r2SCAN+rVV10 gives substitutional Ge on the Si site (Ge_Si) (3-fold site) in Hf3Ni2Si4 [C2/m] (1 in 12) a density of states within about 0.4 eV of the Fermi level of 0.351 states/eV per atom. r2SCAN meta-GGA predicts that LaY3Zn3Ga [R3m] has a density of states within about 0.4 eV of the Fermi level of 0.765 states/eV per atom, a shear modulus (Hill average) of 33.27 GPa, a Young's modulus (Hill average) of 84.37 GPa, an energy of mixing from La4Zn3Ga and Y4Zn3Ga in the R-3m structure of 22.71 meV/atom, a Poisson's ratio (Hill average) of 0.268 and a longitudinal speed of sound in a polycrystal of 4.223 km/s. r2SCAN+D3(BJ) predicts that substitutional N on the S site (N_S) (site 1 of 4) in ZrWMo2S8 [P-6m2] (1 in 24) (remark: doubtful: the cells may differ in a second way, such as a distortion that only some of them made, so their differences needn't come from the stated change) has a density of states within about 0.4 eV of the Fermi level of 0.140 states/eV per atom. N12 predicts that a neutral Mg vacancy (V_Mg) in MgHfNi4 [F-43m] (24-atom cell) has a density of states within about 0.4 eV of the Fermi level of 0.763 states/eV per atom. OFR2 gives Ti2GaN MAX phase a density of states within about 0.4 eV of the Fermi level of 0.432 states/eV per atom. r2SCAN meta-GGA predicts that the neutral Hf self-interstitial (Hf_i) in Hf6Ir5Rh [P-1] (24-atom cell) has a density of states within about 0.4 eV of the Fermi level of 0.478 states/eV per atom. TM gives a neutral N vacancy (site 3 of 4) in Zr7TaC4N4 [Pm] (32-atom cell) a density of states within about 0.4 eV of the Fermi level of 0.322 states/eV per atom. r2SCAN+SOC predicts that SrNiSi2 [R-3m] has a density of states within about 0.4 eV of the Fermi level of 0.334 states/eV per atom. DFT-LDA predicts that Zr3Sb4 [I4/mmm] has a density of states within about 0.4 eV of the Fermi level of 0.559 states/eV per atom. r2SCAN meta-GGA gives substitutional O on the N site (O_N) (site 5 of 8) in Hf3Zr2V3N8 [R3m] (12.5% O) (remark: doubtful) a density of states within about 0.4 eV of the Fermi level of 0.454 states/eV per atom, a spin polarisation near the Fermi level of 14.33 %, a net spin moment of the cell of 2.43 μB and a largest spin moment on one atom of 1.856 μB. r2SCAN meta-GGA gives a neutral Ta vacancy (V_Ta) (next to 7 Al, 5 Cu and 4 Ta) in Ta3WCu4Al4 [Cm] (36-atom cell) a density of states within about 0.4 eV of the Fermi level of 0.423 states/eV per atom. r2SCAN+D3(BJ) predicts that Ti5Ge3 [P6_3/mcm] has a density of states within about 0.4 eV of the Fermi level of 0.653 states/eV per atom. MN15-L gives the neutral La self-interstitial (La_i) in MgLa14Bi [P4/mmm] (32-atom cell) a density of states within about 0.4 eV of the Fermi level of 1.323 states/eV per atom. BLYP gives neutral O in an interstitial position (O_i) in WGeSi [I4mm] (36-atom cell) a density of states within about 0.4 eV of the Fermi level of 0.219 states/eV per atom. DFT (PBEsol) predicts that Ba2Sr7 [P-3m1] has a density of states within about 0.4 eV of the Fermi level of 1.360 states/eV per atom. r2SCAN+rVV10 gives a neutral Ge vacancy in Ti5GeSi2 [Ama2] (32-atom cell) a density of states within about 0.4 eV of the Fermi level of 0.750 states/eV per atom. DFT (PBEsol) gives neutral H in an interstitial position (H_i) in Ru2PtNiAl4 [R-3m] (32-atom cell) a density of states within about 0.4 eV of the Fermi level of 0.384 states/eV per atom. r2SCAN meta-GGA predicts that Ti2RuFe2IrZnGa [I212121] has a density of states within about 0.4 eV of the Fermi level of 0.598 states/eV per atom, a spin polarisation near the Fermi level of -56.71 % and a largest spin moment on one atom of 2.293 μB. r2SCAN+SOC predicts that a sheet of Ta5Te2 has a density of states within about 0.4 eV of the Fermi level of 0.641 states/eV per atom. r2SCAN meta-GGA gives Cd substituting for Al (4-fold site) in LaAl [Cmcm] (6.25% Cd) a density of states within about 0.4 eV of the Fermi level of 0.612 states/eV per atom. WC predicts that substitutional La on the Sr site (La_Sr) in SrCa2Ga2 [P4/mbm] (1 in 6) has a density of states within about 0.4 eV of the Fermi level of 0.810 states/eV per atom. vdW-DF2 gives Zr substituting for Cu (site 2 of 2) in Cu3SbS4 [Pmn21] (1 in 12) a density of states within about 0.4 eV of the Fermi level of 0.429 states/eV per atom. PBEsol+D3 gives substitutional Ba on the Sr site (Ba_Sr) in Sr2AgCu3Sb4 [C222] (1 in 6) a density of states within about 0.4 eV of the Fermi level of 0.314 states/eV per atom. DFT (PBEsol) gives a neutral Mo vacancy (V_Mo) in Chevrel-phase NaMo6Se8 (30-atom cell) a density of states within about 0.4 eV of the Fermi level of 0.496 states/eV per atom. HISS gives substitutional Zr on the Ti site (Zr_Ti) in HfTi2B4 [Immm] (1 in 10) a density of states within about 0.4 eV of the Fermi level of 0.224 states/eV per atom. HSE06 hybrid DFT gives substitutional As on the Ti site (As_Ti) in cubic TiC (1 in 16) a density of states within about 0.4 eV of the Fermi level of 0.149 states/eV per atom. LAK predicts that Hf6FeTe2 [P31m] has a density of states within about 0.4 eV of the Fermi level of 0.617 states/eV per atom. HSE06 hybrid DFT gives substitutional Cd on the Pd site (Cd_Pd) (site 3 of 4) in keithconnite (Pd20Te7) (1 in 20) a density of states within about 0.4 eV of the Fermi level of 0.331 states/eV per atom. HSE06 hybrid DFT predicts that V2GaC MAX phase has a density of states within about 0.4 eV of the Fermi level of 0.420 states/eV per atom. MS-PBEl gives Ag substituting for Ni (site 2 of 2) in MgNi2AsO6 [R3] (1 in 8) a density of states within about 0.4 eV of the Fermi level of 0.166 states/eV per atom, a spin polarisation near the Fermi level of 83.93 %, a net spin moment of the cell of 9.001 μB and a largest spin moment on one atom of 1.516 μB. r2SCAN meta-GGA gives La3Al3Ga [Imm2] a density of states within about 0.4 eV of the Fermi level of 0.819 states/eV per atom, a shear modulus (Hill average) of 29.76 GPa, a Young's modulus (Hill average) of 74.79 GPa, an energy of mixing from La3Ga4 and La3Al4 in the Immm structure of -2.950 meV/atom, a Poisson's ratio (Hill average) of 0.257 and a longitudinal speed of sound in a polycrystal of 4.326 km/s. DFT-LDA predicts that Ni2Sn [P6_3/mmc] has a density of states within about 0.4 eV of the Fermi level of 0.596 states/eV per atom.